Simulation summary

At the r2SCAN + T-matrix and Boltzmann transport level, N on a lattice site in silicon-I (charge state -1, off-center N, free-carrier scattering neglected) (remark: this method missed its lab check on dopants that give free carriers) shows a n_defect for a 10% reduction in κL at 300 K of 3.9e+18 cm⁻³ and a n_defect for a 50% reduction in κL at 300 K of 6.6e+19 cm⁻³. According to PBEsol (partly with r2SCAN force constants) + T-matrix and Boltzmann transport, interstitial B in 3C-SiC [F-43m] (charge +1, no free-carrier scattering) (remark: the same calculation in r2SCAN missed its lab check on dopants that give free carriers; the defect's scattering is probably a little low; may not be converged in the phonon mesh; from a small supercell, whose images affect the defect strongly) has a n_defect for a 10% reduction in κL at 300 K of 1e+19 cm⁻³ and a n_defect for a 50% reduction in κL at 300 K of 2e+20 cm⁻³. According to HSE06 (partly with r2SCAN force constants) + T-matrix and Boltzmann transport, the F interstitial in cubic boron arsenide (q = -1, no scattering by free electrons or holes) (remark: the same calculation in r2SCAN missed its lab check on dopants that give free carriers) has a n_defect for a 10% reduction in κL at 300 K of 1.4e+18 cm⁻³ and a n_defect for a 50% reduction in κL at 300 K of 1.5e+19 cm⁻³. At the r2SCAN + T-matrix and Boltzmann transport level, Ge on As's site in zinc-blende GaAs [F-43m] (charge -1, no free-carrier scattering) (remark: this method missed its lab check on dopants that give free carriers; the defect's scattering is probably a little low; the change in the bonds probably reaches beyond the atoms calculated) shows a n_defect for a 10% reduction in κL at 300 K of 1.6e+20 cm⁻³.